DFT results

tetragonal Ni6SiSb in P4/mmm, copper atom occupying a silicon lattice site, site fraction 1/4
functional: rMS-RPBEl
remark: doubtful: it includes the strain energy of another functional's geometry
substitutional energy: 1.8 eV

tetragonal NaCd2InS4 in I-42m
functional: r2SCAN+SOC
hole eff. mass (directional harmonic avg.): 0.526 m0

monoclinic La2FeCoGe4 in Pm
functional: GGA-PBEsol
volume per atom: 19 Å^3/atom

Cu3Sn, (111)-oriented slab, approx. thickness 9 Å, Al instead of the outermost Sn
functional: LDA
remark: doubtful
density of electronic states g(E) within roughly 0.2 eV on either side of the Fermi level: 0.444 states/eV per atom

trigonal YSc2Al3N6 in P-3m1, phosphorus atom occupying a nitrogen lattice site (next to 6 Al), site fraction 1/24
functional: TM
remark: doubtful: it includes the strain energy of another functional's geometry
substitutional energy: 3.4 eV

Zn4SSe2Te in R3m, (11-20) surface, 10.0 Å film
functional: r2SCAN+D3(BJ)
surface energy σ: 0.5 J/m2

(110) orthorhombic In2TeS surface in Pmn21, 9.4 Å thick
functional: GGA-PBEsol
ionisation energy: 5.0 eV

tetragonal Ga4AlP4As in I-4, neutral lithium at an interstitial site, supercell size: 30 atoms
functional: r²SCAN
calculated widest band gap in the vicinity of the Fermi level: 1.778 eV
calculated E_LUMO − E_HOMO: 0.000 eV

orthorhombic In2SnMoO8 in Cmmm
functional: r²SCAN
m_e*: 0.63 m0

Ba2Mn2As2O in C2/m, F substituting for O, 1 in 4
functional: r2SCAN+rVV10
remark: doubtful
net spin magnetisation per cell: 0.001 μ_B
maximum local spin moment: 3.998 μ_B

(10-11) α-titanium surface, 19.8 Å thick
functional: r²SCAN
work function φ: 3.9 eV
experiment: Ti (P63/mmc): work function = 4.33 eV (clean surface in vacuum)

Ba2CoN2, (001)-oriented slab, ~13 Å thick, indexed on the ordered crystal's axes
functional: r²SCAN
magnetic moment: 0.6 Bohr magnetons per atom

monoclinic Pd2Co8Ni in C2/m
functional: GGA-PBEsol
formation energy per atom: 0.1 eV per atom

tetragonal Cu2CdO4 in I41/a
functional: SG4
Hill-averaged shear modulus G_H: 50.74 GPa
E_Hill: 135.9 GPa
elastic stiffness c11: 188.3 GPa
elastic stiffness c12: 93.55 GPa

orthorhombic SrCaSe3S in Aem2
functional: GGA-PBEsol
m_e*: 0.37 m0

(10-11) trigonal tantalum hemicarbide surface in P-31m, 10.1 Å thick
functional: r²SCAN
calculated E_gap: 0.0 eV
experiment: bulk Ta2C (hexagonal L'3 type, P63/mmc): band gap = 0 eV (a metal, no gap)

tetragonal MnAu4Ag in P4/mmm
functional: MACE-MPA-0 (machine-learned potential)
remark: not the ground state
Hill-averaged shear modulus G_H: 20.48 GPa
E_Hill: 57.85 GPa
elastic stiffness c11: 112.5 GPa
elastic stiffness c12: 108.5 GPa
elastic stiffness c13: 104.7 GPa
elastic stiffness c33: 138.5 GPa

FrCsKNbO4 in I-4
functional: r²SCAN
formation energy per atom: -2.3 eV per atom

MgPbSnSe3 in P3m1, (11-20) surface, 6.2 Å film
functional: r²SCAN
calculated lowest direct band-gap energy E_dir: 0.753 eV

(100) tetragonal Zn4O3S surface in I-42m, 11.9 Å thick
functional: HSE12s
calculated E_gap: 1.1 eV

(11-20) O3-sodium titanium disulfide surface in R-3m, 10.4 Å thick
functional: GGA-PBEsol
surface energy σ: 0.6 J/m2

MnP-type PdSn
functional: HSE06
remark: doubtful: it includes the strain energy of another functional's geometry
formation energy per atom: -0.7 eV per atom

orthorhombic AgCo2GaF8 in Cmmm, cadmium atom occupying a silver lattice site, site fraction 1/4
functional: r²SCAN
remark: not the ground state
cell length a: 6.693 angstrom
b lattice parameter: 6.810 angstrom
c-axis length: 6.577 angstrom
⟨d⟩ from the doped site to its 6 NNs: 2.223 angstrom
lattice volume change on a per-atom basis: -0.071 %

rhombohedral HfTeHI in R3m
functional: LDA
m_e*: 0.51 m0

tetragonal La2Pd4NiSb3 in P-4m2
functional: r²SCAN
cell length a: 4.511 angstrom
c-axis length: 10.55 angstrom

trigonal Ti3ZnCN in P-3m1, neutral zinc-on-titanium antisite (next to 3 N), supercell size: 48 atoms
functional: HSE06
density of electronic states g(E) within roughly 0.4 eV on either side of the Fermi level: 0.311 states/eV per atom

triclinic HfTa2Nb5N8 in P1, neutral nitrogen vacancy (site 2 of 8), 32-atom simulation cell, with respect to the elemental phases
functional: GGA-PBEsol
remark: doubtful: it relaxed to a cell whose proportions differ from the given one's by over 8%
ΔE_f: 3.0 eV

rhombohedral CaLa2HfO6 in R3, bismuth atom occupying a hafnium lattice site, site fraction 1/4
functional: AM05
calculated widest band gap in the vicinity of the Fermi level: 2.741 eV
calculated E_LUMO − E_HOMO: 0.100 eV

tetragonal Pt4PdNi5 in P4/mmm
functional: MACE-MPA-0 (machine-learned potential)
B_0: 214 GPa

Pt5SSe9 in P3m1, neutral Se vacancy (site 1 of 9), 45-atom cell
functional: optB88-vdW
density of electronic states g(E) within roughly 0.4 eV on either side of the Fermi level: 0.258 states/eV per atom

orthorhombic barium hafnium sulfide in Cmmm, selenium atom occupying a sulfur lattice site (6-fold site), site fraction 1/18
functional: WC
remark: doubtful: it includes the strain energy of another functional's geometry
substitutional energy: 0.6 eV

(100) tetragonal BaRhGe3 surface in I4mm, 6.8 Å thick
functional: GGA-PBEsol
work function φ: 3.6 eV